First-principles data

Compound	Symmetry	Method	Result
ordered MgSi0.5Ge0.5N2	Pc, no. 7	r²SCAN	average bond length from Si to its 4 closest atoms 1.751 Å; average bond length from Ge to its 4 closest atoms 1.861 Å
Sn7Ge6PbSi2	Pm, no. 6	r²SCAN	average bond length from Si to its 4 closest atoms 2.557 Å; average bond length from Pb to its 4 closest atoms 2.716 Å
BaRhSiGe2	Fmm2, no. 42	r²SCAN	average bond length from Si to its 4 closest atoms 2.648 Å
ordered Si0.625Ge0.375	Cm, no. 8	r²SCAN	average bond length from Si to its 4 closest atoms 2.385 Å; average bond length from Ge to its 4 closest atoms 2.397 Å
Sn3Si2Ge	Cm, no. 8	r²SCAN	average bond length from Si to its 4 closest atoms 2.560 Å